bare RuAl (110) substrate, surface Ru atom (bonded to H, 6 Al and 4 Ru; level with the adsorbate-free surface's top heavy atom) beside reacted Si(OEt)4 (split into C6H15O3Si (on Al and Ru) and C2H5O (on Al and Ru)), coverage 1.00 × 10¹⁴ cm⁻² by PBEsol ΔSCF on r2SCAN+rVV10 geometries (remark: its lab check passed, but had no case like this; other products may be lower) → EB(Ru 3d5/2) − EB(substrate Ru 3d5/2) -0.20 eV
YPd (Cmcm), structure optimized with r2SCAN, axes chosen so that b > c > a by HSE → a-axis ρ₀λ figure of merit in the constant-mean-free-path approximation 12.8 ×10⁻¹⁶ Ω m², ρ₀λ product along b (constant mean free path approximation) 23.0 ×10⁻¹⁶ Ω m², product of bulk resistivity and electron mean free path for current along c, with constant mean free path 8.65 ×10⁻¹⁶ Ω m², resistivity scaling figure of merit ρλ (constant-λ approximation, from orientation-averaged σ) 12.6 ×10⁻¹⁶ Ω m²
bare (001) face of TiSi2 in the C54 structure (Strukturbericht notation), tricarbonyl(1,3-cyclohexadiene)ruthenium adsorbed, 1.57 nm² of surface per supercell by transition-state theory on r2SCAN+rVV10 (remark: not checked against measurements; includes a rearrangement of the surface; the adsorbed molecule has a nearly broken bond; the slab has a lower form) → Arrhenius activation energy Ea,des for desorption of the intact molecule, T = 250 °C 3.21 eV, log10 of the prefactor of molecular desorption in s⁻¹ at 250 °C 21.6, log10 of the rate coefficient for molecular desorption in s⁻¹ at 150 °C -16.6, log10 of the rate coefficient for molecular desorption in s⁻¹ at 250 °C -9.3, log10 of the rate coefficient for molecular desorption in s⁻¹ at 350 °C -4.4, log10 of the rate coefficient for molecular desorption in s⁻¹ at 450 °C -0.8
bare Mo(110) slab, reaction Hf(NMe2)4 → C8H23HfN4* + H* (by C-H scission; Hf(NMe2)4 = tetrakis(dimethylamido)hafnium) at a full inhibitor layer of trimethoxy(propyl)silane (bound by Si(nPr)(OMe)3 → SiC5H13O2* + CH2O* + ½ H2; 2.0 per nm²), less one molecule per cell,, cell footprint 1.54 nm², gas pressure set to 10 Pa by transition-state theory on optB88-vdW//r2SCAN+rVV10 (remark: not checked against measurements; assumes that the H is carried off; with estimated vibrations) → log10 of the site-normalised net rate (s⁻¹) at 150 °C, parallel reactions not considered 1.6, log10 of the site-normalised net rate (s⁻¹) at 250 °C, parallel reactions not considered 0.1, log10 of the site-normalised net rate (s⁻¹) at 350 °C, parallel reactions not considered -0.9
the reaction Al(CH3)3* → Al(CH3)2* + CH3* on Al-terminated Al3Ta(110) by rev-vdW-DF2 (remark: the saddle is mainly another motion than the bond's breaking) → Al-C bond length in the transition state (breaking bond) 3.39 angstrom, magnitude of the imaginary frequency at the transition state in the rigid-slab approximation 66 cm-1, net adsorbate charge at the transition state from Bader analysis -0.82 e, zero-point vibrational energy correction to the forward reaction barrier -0.02 eV
a-In-Zn-O (cation ratio In:Zn = 5:1), In atom (neighbours O at 2.07, 2.12, 2.12 and 2.28 Å; H at 1.98 and 2.10 Å; nearest metal Zn at 3.14 Å; 1.98 Å from the defect) at an O vacancy holding two H (charge 0; as two H on metals; the missing O was bonded to 3 In; nearest metals In at 2.0 Å, In at 2.1 Å, In at 2.3 Å, In at 2.8 Å and In at 3.3 Å) by HSE06 ΔSCF on r2SCAN geometries (remark: not checked against measurements; a learned potential made the glass) → In 3d core-level shift (CLS) from the mean In binding energy in the pristine film 0.29 eV
unimolecular decomposition of the free IrOI2 cation to I + IrOI⁺ by ωB97M-V//ωB97X-D3(BJ) (remark: not checked against measurements; includes a large, rough spin-orbit shift; unsure, as CCSD(T) disagrees; a ground state's spin is unsure; spin-contaminated) → energy change on dissociation at 0 K 2.42 eV
the hcp Ti(0001) / C54 TiSi2(001) junction, listed from the bottom up, matched at 19:7 surface cells, strained by up to 0.9%, each crystal's close-packed rows turned from the last one's by 11°, with a the shortest axis and c the longest by RPBE (remark: the same calculation in r2SCAN missed its lab check; an idealized interface) → W_adh, TiSi2 on Ti 3.28 J/m2
N on O's site in amorphous InGaZnO4, at an O site originally bonded to Ga at 1.84 Å, Ga at 1.88 Å, Zn at 2.03 Å by HISS (remark: a learned potential made the glass; not checked against measurements, and a related check on crystals missed; a single hole may be bound too weakly; one site in one model) → effective correlation energy U_eff 0.30 eV
gas-phase reaction SiCl2(NH2Me) → SiCl2 + MeNH2 by a collision-limit estimate on ωB97M(2)//PBE0-D3(BJ) (remark: not checked against measurements) → log₁₀ of the upper-bound high-pressure-limit rate coefficient in s⁻¹ at 200 °C 6.1, log₁₀ of the upper-bound high-pressure-limit rate coefficient in s⁻¹ at 300 °C 8.1, log₁₀ of the upper-bound high-pressure-limit rate coefficient in s⁻¹ at 400 °C 9.5
the reaction CH3C(C)CHC(CH3)CHO* + O* → CH3C(C)CHC(CH3)CO* + OH* on Ru(0001) by harmonic transition-state theory on optB88-vdW//rev-vdW-DF2 (remark: the same calculation in rev-vdW-DF2 missed its lab check on barriers; a lower path, on which other bonds change too, may exist) → log₁₀(k1/s⁻¹), forward step, per site with θ = 1 for each adsorbed reactant, T = 200 °C -2.9, log₁₀(k1/s⁻¹), forward step, per site with θ = 1 for each adsorbed reactant, T = 300 °C -0.1, log₁₀(k1/s⁻¹), forward step, per site with θ = 1 for each adsorbed reactant, T = 400 °C 1.9, log10 of the reverse reaction rate per site in s⁻¹ at unit coverages and 300 °C 0.1
Si(100)-(2×1), with one H on each dimer atom, reaction Si-H* + MoO2Cl2 → Si-MoO2Cl* + HCl at a full inhibitor layer of butylphosphonic acid (bound by BuPO3H2 + H* → PC4H10O3* + H2; 5.1 per nm²), less one molecule per cell,, 1.18 nm² cell, gas at 10 Pa by transition-state theory on r2SCAN+rVV10 (remark: not checked against measurements; a higher saddle may lie on the way; from a constrained structure, not a true saddle; the separated products may be too high; the true top may be higher; with estimated vibrations) → log10 of the site-normalised net rate (s⁻¹) at 250 °C, parallel reactions not considered -18.6, log10 of the site-normalised net rate (s⁻¹) at 400 °C, parallel reactions not considered -14.3, log10 of the site-normalised net rate (s⁻¹) at 550 °C, parallel reactions not considered -11.6